[DD-r2SCAN + one-dimensional multiphonon theory with HSE06 coupling] 2H-AlN, Sb-for-N substitution (Sb_N), net spin 0 μB at charge +4 and 1 μB at charge +3, in a metastable form at charge +3 (remark: one charge is never the lowest (negative U); the spin is unsure; a lower electronic state was found; an unsure charge correction; the repulsion is overstated; depends on where the coupling is taken; such values missed their lab check badly, and real capture can be far faster): σ_p(T = 300 K) for direct multiphonon capture of a hole at a defect of charge +3 = 7.4e-22 cm²
[ωB97X-D3(BJ)] the gas-phase ligand exchange TiCpCl3 + SiH3N(CH3)2 → Ti(N(CH3)2)CpCl2 + SiH3Cl: ΔS_r(T = 298 K, P = 1 bar) = -40.5 J/(mol K), ΔZPE of reaction = 0.9 kJ mol⁻¹